| Crystal | Space group | Theory | Calculated band gap [eV] |
|---|---|---|---|
| Fe2OF4 | #14 | r²SCAN+U | 3.00 |
| Y2PtO5 | #12 | r2SCAN meta-GGA | 1.90 |